First-principles data

DD-PBE0 on HSE06 geometries predicts that a vacancy on the Mg sublattice neighboring a N substitutional on O in rock-salt MgO (charge -1, spin 1, about C2v symmetry, nucleus: O with 5 Mg at 1.99 to 2.06 Å, 3.05 Å from the atom with the most spin, mean of 4 alike) has an isotropic ¹⁷O HFCC of -2.52 MHz, an anisotropic ¹⁷O hyperfine coupling constant b (A∥ = a + 2b) of -2.06 MHz, a CQ(¹⁷O) of 1.25 MHz and a Voronoi spin population of the atom of 0.020 electrons.